Simulation summary

Formula, Symmetry, System, Theory, Remark, Result
monoclinic HfO2(001) on amorphous SiO2, -, Hf atom (bonded to 6 O at 2.05 to 2.32 Å and 1 Si at 2.82 Å; 1.9 Å from the defect's centre; 1.0 Å into the monoclinic HfO2 from the interface) at an O vacancy (charge 0; 0.6 Å into the amorphous SiO2 from the interface) in a stack, HSE06 hybrid DFT, one small model of the interface, q_IAO(Hf) in the ground state 1.46 e
Ga2O3 in the amorphous phase, -, "Ga atom (bonded to 4 O; to 5 O without the defect; 2.30 Å from the defect) at an O vacancy with one H 3.0 Å away (charge -1; as H on metal; the missing O was bonded to 3 Ga; the metals nearest to the vacant site are Ga at 1.5 Å, Ga at 1.8 Å, Ga at 2.3 Å, Ga at 3.2 Å and Ga at 3.5 Å)", r2SCAN meta-GGA, such values missed their lab check; a learned potential made the glass; metals trap two of the electrons, ⁷¹Ga quadrupolar coupling constant C_Q 39.6 MHz; EFG asymmetry parameter η 0.31
InGaZnO4 in the R3m structure with 2.78% I occupancy of the O positions (dopant density 1.4×10²¹ cm⁻³), -, "Ga and Zn in different layers, q = 0 dopant with periodic images, nearest neighbors 1 Ga and 3 Zn, r2SCAN lattice of the undoped host, no SOC", LAK on r²SCAN geometries, not checked against measurements, "shift of the conduction band minimum on doping, referenced to the host atomic cores 0.018 eV; Bloch spectral weight of the CB edge 94 %; I share of the CB edge 1.2 %"
the reactant complex of the gas-phase protolysis PtF6 + CH3SH → Pt(CH3S)F5 + HF, -, triplet, PW6B95-D3(BJ)//ωB97X-D3(BJ), not checked against measurements; strong spin-orbit coupling is left out, 298 K enthalpy referenced to the isolated reactants -193.7 kJ/mol
alpha-Al2O3, R-3c, "Zr on Al's site next to Zr on Al's site, charge +1, spin 1/2, about D3 symmetry, nucleus: O with 4 Al at 1.81 to 1.98 Å, 4.49 Å from the atom with the most spin, mean of 6 alike", r²SCAN on HSE06 geometries, in a test radical the isotropic part was over 25% off the all-electron value, "isotropic part of the ¹⁷O hyperfine tensor -1.01 MHz; axial component of the ¹⁷O hyperfine tensor, (A∥ − A_iso)/2 -0.27 MHz"
F on O's site in amorphous InGaZnO4 (cooled at 270 K/ps), -, -, HISS, a learned potential made the glass; not checked against measurements; a lower hop is often missed; one hop doesn't show how mobile it is, site-to-site standard deviation of the lowest single-hop migration barrier of F in charge state +1 0.65 eV
"rearranged form of amorphous SiO2 with free OH, then modified (added HCl: 2.8 per nm²)", -, "recoil ejection of H2O from the surface, kick along the outward normal to the group H2O as a whole, which has no covalent bonds to the surface and whose O lies 0.83 Å below the highest atom, 1.45 nm² cell at 0 K", r²SCAN molecular dynamics, not checked against measurements; a learned potential made the glass, estimated final outward KE of escaped H2O following a recoil of 1.697 eV 0.78 eV
hexagonal La2O3, "P-3m1, trigonal", aluminum atom occupying a lanthanum lattice site (Al_La), HSE06 hybrid DFT, -, "closest aluminum–oxygen distance, charge state -1 1.79 Å; off-centre displacement of the Al atom at charge -1 0.85 Å"